DFT results

formula	symmetry	case	experiment	functional	remark	effective mass of electrons [m0]
TiGeO₄	Pnc2	constrained to the SnGeO₄ lattice	-	SCAN	-	1.29
Sn₂HfTiO₆	Amm2	+2.4% [001] uniaxial strain, lateral dimensions fixed	-	LAK	doubtful	1.37
Ba₂SrTi₃O₉	Cmmm	at 10 gigapascals	-	PBEsol	-	0.53
B-Ta₂O₅	C2/c	at 6 gigapascals	-	vdW-DF-cx	-	1.31
realgar (AsS)	P21/c	+3.6% shear strain between [010] and [001]	-	r2SCAN+D3(BJ)	-	0.82
ordered Ge₀.₅Sn₀.₅S	Pma2	-	-	vdW-DF-cx	-	0.32
BeBrCl	Ima2	-	-	LDA	-	0.32
K₂ZnSiH₈	P3m1	-	-	optB88-vdW	-	0.85
Li₂TaNbO₆	P4/m	-	-	LDA	-	0.44
hexagonal La₂O₃	P-3m1	-	-	PBE+D3(BJ)	doubtful	1.54
Li₆NBr₃	I4/m	uniaxial [100] strain of -3%	-	PBE	-	0.35
Al₅GaN₆	P4/mmm	-	-	r2SCAN	-	0.54
W₂Mo₂SSe₇	P3m1	-	-	PBE+D3(BJ)	-	0.56
P₂Se₃	-	two-dimensional structure	-	PBEsol	-	0.88
ordered InSe₀.₅S₀.₅	Pmn2₁	+0.8% isotropic strain within the (001) plane	-	PBE+D3	-	0.33
CsTlBr2	P-3m1	-	-	PBEsol	-	0.37
beta-InSe	-	-4.5% biaxial strain in (0001), no Poisson relaxation	unstrained InSe (phase not stated): electron mass = 0.143 m_e	PBE+D3	-	0.10
alpha-SnSe	Pnma	+1.5% [100] uniaxial strain, lateral dimensions fixed	-	optB88-vdW	doubtful: the k-points may have missed a band edge, or a crossing of bands	0.23
CdZn₅S₆	P3m1	-	-	r2SCAN	-	0.20
ordered MgTe₀.₂₅Se₀.₇₅	P-43m	-	-	TASK	-	0.33
Mg₃CdZn₂S₆	Pm	-	-	r2SCAN	-	0.23
WMoSe₂Te₂	P-6m2	-	-	rVV10	doubtful	0.46
cubic CsPbBr₃	-	-	-	LDA	-	0.20
HfGeO₄	P-4m2	-	-	MS2	-	0.25
CaCd2As2	P-3m1	-0.5% biaxial strain in the (0001) plane	-	PBEsol+D3	-	0.05
ordered K₀.₅Na₀.₅Cl	P-3m1	-	-	PBE	-	0.43
LaYAl2O6	I-42m	-	-	PBEsol	-	0.63
Mg2Zn2STe3	Pm	-	-	PBEsol	-	0.12
ordered In₀.₈Al₀.₂P	R3m	-	-	rev-vdW-DF2	-	0.06
BiAlO3	R3m	-3% biaxial strain in the (0001) plane	-	PBE	-	0.30
Mg₆ZnS₇	R-3m	uniaxial [0001] strain of -1%	-	r2SCAN+D3(BJ)	doubtful: the result may have an error that comes from the set-up or the analysis	0.43
tetragonal BaTiO3	P4mm	-0.5% uniaxial strain along [001]	BaTiO3 (P4mm): electron mass = 6.5 m_e (n-type)	TPSS	-	0.66